First-principles data

Calculations on BiFeO3 (space group C2/c) with r²SCAN+U yield a square root of the per-axis mean-square displacement (MSD) of Bi at 0 K of 0.033 Å, a square root of the per-axis mean-square displacement (MSD) of Fe at 0 K of 0.039 Å and a square root of the per-axis mean-square displacement (MSD) of O at 0 K of 0.060 Å.
Calculations on scheelite EuVO4 with r2SCAN meta-GGA yield a square root of the per-axis mean-square displacement (MSD) of Eu at 0 K of 0.032 Å, a square root of the per-axis mean-square displacement (MSD) of V at 0 K of 0.037 Å and a square root of the per-axis mean-square displacement (MSD) of O at 0 K of 0.058 Å.
With r2SCAN meta-GGA, we obtain for Tl3BS3 (space group P21/m) a square root of the per-axis mean-square displacement (MSD) of Tl at 0 K of 0.050 Å, a square root of the per-axis mean-square displacement (MSD) of B at 0 K of 0.067 Å and a square root of the per-axis mean-square displacement (MSD) of S at 0 K of 0.068 Å.
With r2SCAN meta-GGA, we obtain for SrSi6N8 (space group Imm2) a square root of the per-axis mean-square displacement (MSD) of Sr at 0 K of 0.048 Å, a square root of the per-axis mean-square displacement (MSD) of Si at 0 K of 0.039 Å and a square root of the per-axis mean-square displacement (MSD) of N at 0 K of 0.051 Å.
With r²SCAN+U, we obtain for MgInVO4 (space group P4122) a square root of the per-axis mean-square displacement (MSD) of Mg at 0 K of 0.049 Å, a square root of the per-axis mean-square displacement (MSD) of In at 0 K of 0.033 Å, a square root of the per-axis mean-square displacement (MSD) of V at 0 K of 0.037 Å and a square root of the per-axis mean-square displacement (MSD) of O at 0 K of 0.053 Å.
With r²SCAN+U, we obtain for CaV2O(PO4)2 (space group Pnma) a square root of the per-axis mean-square displacement (MSD) of Ca at 0 K of 0.052 Å, a square root of the per-axis mean-square displacement (MSD) of V at 0 K of 0.038 Å, a square root of the per-axis mean-square displacement (MSD) of P at 0 K of 0.040 Å and a square root of the per-axis mean-square displacement (MSD) of O at 0 K of 0.059 Å.
Calculations on ZnScAlO4 (space group Imma) with r2SCAN meta-GGA yield a square root of the per-axis mean-square displacement (MSD) of Zn at 0 K of 0.041 Å, a square root of the per-axis mean-square displacement (MSD) of Sc at 0 K of 0.040 Å, a square root of the per-axis mean-square displacement (MSD) of Al at 0 K of 0.044 Å and a square root of the per-axis mean-square displacement (MSD) of O at 0 K of 0.051 Å.
With r²SCAN+U, we obtain for Ni3O4 (space group Cmmm) a square root of the per-axis mean-square displacement (MSD) of Ni at 0 K of 0.036 Å and a square root of the per-axis mean-square displacement (MSD) of O at 0 K of 0.050 Å.
Calculations on Cs3P6N11 (space group P4132) with r2SCAN meta-GGA yield a square root of the per-axis mean-square displacement (MSD) of Cs at 0 K of 0.045 Å, a square root of the per-axis mean-square displacement (MSD) of P at 0 K of 0.038 Å and a square root of the per-axis mean-square displacement (MSD) of N at 0 K of 0.052 Å.
With r2SCAN meta-GGA, we obtain for BaSrCu2S2F2 (space group P4mm) a square root of the per-axis mean-square displacement (MSD) of Ba at 0 K of 0.037 Å, a square root of the per-axis mean-square displacement (MSD) of Sr at 0 K of 0.041 Å, a square root of the per-axis mean-square displacement (MSD) of Cu at 0 K of 0.060 Å, a square root of the per-axis mean-square displacement (MSD) of S at 0 K of 0.053 Å and a square root of the per-axis mean-square displacement (MSD) of F at 0 K of 0.062 Å.
Calculations on ZrTeO5 (space group C2/c) with r2SCAN meta-GGA yield a square root of the per-axis mean-square displacement (MSD) of Zr at 0 K of 0.032 Å, a square root of the per-axis mean-square displacement (MSD) of Te at 0 K of 0.026 Å and a square root of the per-axis mean-square displacement (MSD) of O at 0 K of 0.057 Å.
With r²SCAN+rVV10, we obtain for C2H3K2O5P (space group P21/c) a square root of the per-axis mean-square displacement (MSD) of K at 0 K of 0.062 Å, a square root of the per-axis mean-square displacement (MSD) of H at 0 K of 0.128 Å, a square root of the per-axis mean-square displacement (MSD) of C at 0 K of 0.060 Å, a square root of the per-axis mean-square displacement (MSD) of P at 0 K of 0.049 Å and a square root of the per-axis mean-square displacement (MSD) of O at 0 K of 0.070 Å.
With r²SCAN+rVV10, we obtain for C4H4CuN4O6 (space group Pmna) a square root of the per-axis mean-square displacement (MSD) of Cu at 0 K of 0.047 Å, a square root of the per-axis mean-square displacement (MSD) of C at 0 K of 0.066 Å, a square root of the per-axis mean-square displacement (MSD) of O at 0 K of 0.080 Å, a square root of the per-axis mean-square displacement (MSD) of N at 0 K of 0.062 Å and a square root of the per-axis mean-square displacement (MSD) of H at 0 K of 0.138 Å.
Calculations on KNaSmTaO5 (space group P4/nmm) with r2SCAN meta-GGA yield a square root of the per-axis mean-square displacement (MSD) of K at 0 K of 0.068 Å, a square root of the per-axis mean-square displacement (MSD) of Na at 0 K of 0.058 Å, a square root of the per-axis mean-square displacement (MSD) of Sm at 0 K of 0.032 Å, a square root of the per-axis mean-square displacement (MSD) of Ta at 0 K of 0.029 Å and a square root of the per-axis mean-square displacement (MSD) of O at 0 K of 0.059 Å.
With r2SCAN meta-GGA, we obtain for dolomite-type BaSn(BO3)2 a square root of the per-axis mean-square displacement (MSD) of Ba at 0 K of 0.039 Å, a square root of the per-axis mean-square displacement (MSD) of Sn at 0 K of 0.032 Å, a square root of the per-axis mean-square displacement (MSD) of B at 0 K of 0.053 Å and a square root of the per-axis mean-square displacement (MSD) of O at 0 K of 0.060 Å.
With r2SCAN meta-GGA, we obtain for genthelvite (Zn4Be3Si3O12S) a square root of the per-axis mean-square displacement (MSD) of Zn at 0 K of 0.042 Å, a square root of the per-axis mean-square displacement (MSD) of Be at 0 K of 0.058 Å, a square root of the per-axis mean-square displacement (MSD) of Si at 0 K of 0.040 Å, a square root of the per-axis mean-square displacement (MSD) of O at 0 K of 0.054 Å and a square root of the per-axis mean-square displacement (MSD) of S at 0 K of 0.048 Å.